First-principles data

* Y$_2$SiS (I4$_1$/amd): DFT (r2SCAN) lattice constant a 5.705 Å, lattice constant c 11.45 Å, density 4.243 g/cm³, mean distance to the nearest neighbour 2.853 Å, shortest distance between two atoms 2.853 Å
* Ti3TaAl4 (P4/mmm), Ga substituting for Al (next to 4 Al and 8 Ti), 1 in 16: DFT (r2SCAN) lattice constant a 2.810 Å, lattice constant c 16.34 Å, mean distance from the doped site to its 12 nearest neighbours 2.817 Å, change in volume per atom -0.242 %